Ru6CoCu (Pm-3)
functional: LAK
remark: doubtful: it includes the strain energy of another functional's geometry
ΔH_f: 0.37 eV atom⁻¹

Sn2Pb2SSe3 (No. 99)
functional: DFT-LDA
ΔH_f: -0.49 eV atom⁻¹

Cu6SnGe (P4/mmm)
functional: PET-OMat-S (machine-learned potential)
ΔH_f: 0.03 eV atom⁻¹

Al3InSb2As2 (No. 160)
functional: r2SCAN meta-GGA
ΔH_f: -0.34 eV atom⁻¹

PtPdLa4N4 (No. 65)
functional: PET-OMat-S (machine-learned potential)
ΔH_f: -1.29 eV atom⁻¹

SnGeSeTe (No. 11)
functional: PET-MAD-S 1.6 (machine-learned potential)
remark: doubtful: it includes the strain energy of another functional's geometry
ΔH_f: -0.18 eV atom⁻¹

PdMn5 (No. 38)
functional: WC
remark: doubtful: it includes the strain energy of another functional's geometry
ΔH_f: 0.07 eV atom⁻¹

Bi2ZnK2Rb2 (No. 166)
functional: N12
ΔH_f: -0.21 eV atom⁻¹

CuNi3Ir3 (No. 8)
functional: GGA-PBEsol
ΔH_f: 0.06 eV atom⁻¹

AgKC2 (No. 131)
functional: DFT-LDA
remark: doubtful: it relaxed to a cell whose proportions differ from the given one's by over 8%
ΔH_f: 0.52 eV atom⁻¹

MnV4 (No. 166)
functional: MACE-MPA-0 (machine-learned potential)
ΔH_f: -0.16 eV atom⁻¹

Hg2Cd5Se2Te5 (No. 160)
functional: r2SCAN meta-GGA
ΔH_f: -0.48 eV atom⁻¹

B2 neptunium monotelluride
functional: MACE-MPA-0 (machine-learned potential)
ΔH_f: -0.58 eV atom⁻¹

TaZnAgO4 (No. 82)
functional: HSE06 hybrid DFT
ΔH_f: -1.86 eV atom⁻¹

MoTiSe4 (No. 10)
functional: r²SCAN+rVV10
ΔH_f: -0.87 eV atom⁻¹

AlAg3B8 (No. 191)
functional: GGA-PBEsol
ΔH_f: 0.34 eV atom⁻¹

BiAuF6 (Fm-3m)
functional: SevenNet-l3i5 (machine-learned potential)
ΔH_f: -1.66 eV atom⁻¹

PbGa2CdAs4 (No. 121)
functional: r2SCAN meta-GGA
ΔH_f: -0.23 eV atom⁻¹

La8P3NS3 (No. 166)
functional: optB88-vdW
remark: doubtful: it includes the strain energy of another functional's geometry
ΔH_f: -1.82 eV atom⁻¹

Cd2Co (No. 70)
functional: PET-OMat-S (machine-learned potential)
ΔH_f: 0.17 eV atom⁻¹

HfZrVSe6 (P312)
functional: rev-vdW-DF2
ΔH_f: -1.09 eV atom⁻¹

Al4BN4Sb (No. 160)
functional: vdW-DF
remark: doubtful: it includes the strain energy of another functional's geometry
ΔH_f: -0.94 eV atom⁻¹

CuAgRh6 (No. 12)
functional: SevenNet-0 (machine-learned potential)
ΔH_f: 0.18 eV atom⁻¹

Co6PdFe2 (No. 12)
functional: SevenNet-0 (machine-learned potential)
ΔH_f: -0.04 eV atom⁻¹

ZnAuY2 (No. 225)
functional: PET-MAD-S 1.6 (machine-learned potential)
ΔH_f: -0.67 eV atom⁻¹

yavapaiite-type ZrBaP2O8
functional: DFT-LDA
remark: doubtful: it includes the strain energy of another functional's geometry
ΔH_f: -3.16 eV atom⁻¹

Al5IrPdSr (No. 44)
functional: PET-OMat-S (machine-learned potential)
ΔH_f: -0.64 eV atom⁻¹

Hf3WS4Se4 (No. 9)
functional: PET-MAD-S 1.6 (machine-learned potential)
ΔH_f: -1.31 eV atom⁻¹

Fe2NiSi (P4/mmm)
functional: DFT-LDA
ΔH_f: -0.37 eV atom⁻¹

Rh3VZr2 (No. 71)
functional: GGA-PBEsol
ΔH_f: -0.60 eV atom⁻¹

FeMnB8 (No. 10)
functional: SCAN
remark: doubtful: it includes the strain energy of another functional's geometry
ΔH_f: -0.17 eV atom⁻¹

MgSb4Te7 (No. 164)
functional: r²SCAN+rVV10
ΔH_f: -0.27 eV atom⁻¹